We ran HSE06 ΔSCF on r2SCAN geometries on a magnesium–selenium defect pair (Mg_In–Se_P) in zincblende indium phosphide (F-43m, no. 216) (charge 0, atom: Se with 1 Mg at 2.63 Å and 3 In at 2.70 Å, part of the defect) (remark: such values missed their lab check, which had only other elements; one k-point can split like atoms by about 0.3 eV) and found that its Se 3d BE shift referenced to the selenium-on-phosphorus defect with charge +1 is -0.36 eV.